First-principles data

[DFT-r2SCAN] ScRuGa2 (P21/m): computed band gap = 0.00 eV